Within r2SCAN, monoclinic Mo₄ZnMg₃O₁₆ (space group C2) is found to have an electron effective mass of 1.64 m_e.

Within HSE06, hexagonal Al₃AgY₃Ge₂ (space group P-62m) is found to have a density of electronic states g(E) within roughly 0.2 eV on either side of the Fermi level of 0.353 states/eV per atom.

monoclinic W₄Zn₃MgN₈ (space group C2/m) was studied in r2SCAN, where its ρ equals 11.26 g/cm^3, its mean distance to the closest neighbouring atom equals 2.136 angstrom, its cell parameter a equals 22.06 angstrom, its unit-cell parameter b equals 2.911 angstrom, its lattice constant c equals 5.039 angstrom and its β angle of the conventional unit cell equals 103.2 degrees.

Within r2SCAN, NbC2 (space group P63/mmc) is found to have a formation energy of 0.73 eV atom⁻¹.